Ag1 Au1 Sr1 (P-6m2), (11-20) surface, film thickness 4.7 Å by hybrid DFT (HSE06) → workfunction 3.78 eV
epsilon1-Cu3Ge, (001) surface, film thickness 4.5 Å by DFT (PBEsol) → workfunction 4.75 eV [observed: Cu3Ge (ε1, orthorhombic, Pmmn): work function 4.47 eV (film, epitaxial on c-plane sapphire, average, calibrated against HOPG, KPFM)]